Simulation summary

| Crystal | Space group | Method | Energy of formation [eV per atom] |
|---|---|---|---|
| NbZr2CN2 | Immm | PET-OMat-S (machine-learned potential) | -1.32 |
| ZrTa2C3 | No. 11 | PET-OMAD-S (machine-learned potential) | -0.83 |